Computed values

orthorhombic K2AuSb [Cmcm, No. 63], Mg incorporated on the Au sublattice (Mg_Au), 1 out of 8; PET-MAD-S 1.6 (machine-learned potential); substitutional energy 0.22 eV
monoclinic Pd6ZnIn5 [C2/m, No. 12], (010) slab, film thickness 6.8 Å; HSE06 (remark: doubtful: the k-mesh, or the interpolation on it, may be too coarse); vacuum work function 4.39 eV
SrAuAs [P-6m2], neutral Au-on-As antisite, 24-atom cell, from the pure elements; rMS-RPBEl (remark: doubtful: it includes the strain energy of another functional's geometry); E_form 0.98 eV
trigonal Nb10Si6C [P-31m, No. 162], neutral C self-interstitial (C_i), 34-atom supercell, referenced to the pure elements; HSE06 (remark: doubtful: it includes the strain energy of another functional's geometry); E_form -0.34 eV
Ru2CoCu2Al5 [P4mm]; r2SCAN+rVV10; density of states N(E) averaged over approximately E_F ± 0.4 eV 0.382 states/eV per atom; spin polarisation in the vicinity of the Fermi level 1.01 %; highest spin magnetic moment among all atomic sites 0.661 Bohr magnetons
cubic PdCu4In [F-43m, No. 216], Zn incorporated on the Cu sublattice (Zn_Cu), 1 out of 16; HSE06; density of states N(E) averaged over approximately E_F ± 0.4 eV 0.273 states/eV per atom
KN2O2SF5 [P21/m], H substituting for O (2-fold site), 1 in 8; HSE06+D3(BJ) (remark: doubtful: the cell isn't fully relaxed); calculated widest DOS gap near the Fermi level E_F 2.437 eV; calculated HOMO-LUMO energy gap ΔE_HL 2.437 eV; total spin moment per cell 1 Bohr magnetons; highest spin magnetic moment among all atomic sites 0.327 Bohr magnetons
hexagonal Zr6GaBi2 [P-62m, No. 189]; LAK; density of states N(E) averaged over approximately E_F ± 0.4 eV 0.395 states/eV per atom
rhombohedral HgZn4SeTe4 [R3m, No. 160], (11-20) slab, film thickness 4.3 Å; WC; E_vac − E_CBM 3.11 eV
Al2PAs [R-3m]; OFR2; density of states N(E) averaged over approximately E_F ± 0.2 eV 0.315 states/eV per atom
HgZnSeTe [Pmn21], (110) surface, 7.7 Å film; HSE06 (remark: doubtful: this k-mesh is coarse for a metal); valence band maximum below the vacuum level 5.88 eV
RhGa4 [P-421c], (001) surface, 9.7 Å film; HSE12; calculated bandgap energy 0.00 eV
cubic LiScIrSb [F-43m, No. 216], (110) slab, film thickness 11.3 Å; vdW-DF-C09; vacuum work function 2.24 eV
tetragonal Sc4Pd4SnPb [P4/m, No. 83]; LDA (remark: doubtful: it includes the strain energy of another functional's geometry); E_f -0.88 eV atom⁻¹
hexagonal Ag3Zn3In [P6_3/m, No. 176]; PBEsol; E_f -0.04 eV atom⁻¹
cubic TiMnRhCo [F-43m, No. 216]; LDA; magnetization M 1.20 μB/atom
chalcopyrite AgAlTe2, Mo incorporated on the Ag sublattice (Mo_Ag), 1 out of 8; r²SCAN; cell length a 6.391 angstrom; lattice parameter c 12.10 angstrom; mean dopant–neighbour distance over the 4 closest atoms 2.838 angstrom; volume change per atom 0.458 %
monoclinic MnFeS3 [P2_1/m, No. 11], (010) slab, film thickness 6.5 Å; HSE06 (remark: doubtful); vacuum work function 5.64 eV
monoclinic Ti2Al5 [C2/m, No. 12], (100) slab, film thickness 11.3 Å; PBEsol; vacuum work function 3.81 eV
tetragonal HfSe [I4_1md, No. 109], (100) slab, film thickness 10.6 Å; TASK; valence band maximum below the vacuum level 3.82 eV
tetragonal Pd7SnGe2 [I4/mmm, No. 139], (100) slab, film thickness 4.0 Å; rev-vdW-DF2; vacuum work function 4.97 eV
orthorhombic Zr3SnO8 [Immm, No. 71]; HSE06; E_f -3.12 eV atom⁻¹
orthorhombic TiV3O8 [C222, No. 21]; r²SCAN; crystallographic density D_x 4.149 g cm⁻³; mean nearest-neighbour distance 1.914 angstrom; cell length a 5.334 angstrom; cell parameter along the b axis 9.262 angstrom; lattice parameter c 5.325 angstrom; Ti–neighbour distance averaged over the 6 closest atoms 1.949 angstrom
triclinic SbP [P-1, No. 2], 2D form, 2L; HISS+SOC (remark: doubtful); vacuum work function 4.62 eV